Computed values

- aqueous-phase [TaO(C₆H₄O₂)(OH)₂(H₂O)]−, distorted octahedral, singlet, ligand bound by 2 phenolic O; ligand, in any protonation state: catecholate: ωB97M-V/SMD//B3LYP-D4 with no outer waters Wiberg bond order from Ta to the ligand's phenolic O 0.57, Wiberg bond index for Ta–O(oxido) 1.64, Ta–hydroxido Wiberg BO 0.79, Ta–O(water) Wiberg bond order 0.17